Calculated properties

| Crystal | System | Theory | Remark | Formation energy at the most stable site (charge 0) [eV] |
|---|---|---|---|---|
| low-density amorphous InGaZnO₄ (5.53 g/cm³) with an O vacancy | 168-atom model no. 5, EF = E_CBM, chemical potential from ½O₂ | hybrid DFT (HSE06) | a learned potential made the glass; not checked against measurements | 2.55 |